Simulation summary

Compound & Case & Theory & Remark & Shortest Hf-O bond distance [Å] & Longest Hf–O bond [Å] & Distance from surface Hf to the bonded Cl atom of the adsorbate [Å] \\
\hline
clean m-HfO₂(1̄11) & surface Hf atom (bonded to 6 O, and to Cl of the adsorbate; 1.3 Å below the adsorbate-free surface's top heavy atom; one of 3 alike) beside reacted SOCl2 (split into ClOS (on Hf and O) and Cl (on Hf)), coverage 0.76 per nm² & r2SCAN+rVV10 & other products may be lower & 2.04 & 2.19 & 2.63 \\